Simulation summary

formula & case & theory & remark & ¹H a_iso [MHz] & smallest-magnitude eigenvalue of the ¹H hyperfine matrix [MHz] & A_mid(¹H) (hyperfine principal value of intermediate magnitude) [MHz] & largest-magnitude principal value of the ¹H hyperfine tensor [MHz] \\
\hline
amorphous InGaZnO_x (In/Ga/Zn molar ratio 1/3/6) & H atom (neighbours Zn at 1.78 Å (which has 3 O), In at 1.86 Å (4 O); nearest O at 2.70 and 2.70 Å) at an O vacancy holding one H (charge 0; as H on metal; the missing O was bonded to 1 In, 1 Ga and 1 Zn; nearest metals Ga at 2.1 Å, Zn at 2.2 Å, In at 2.2 Å, Zn at 3.3 Å and Zn at 3.5 Å) & r²SCAN & not checked against measurements; a learned potential made the glass; it may ionize in a larger cell; this form is never the stable one in HSE06 & 29.7 & 23.8 & 24.4 & 41.0 \\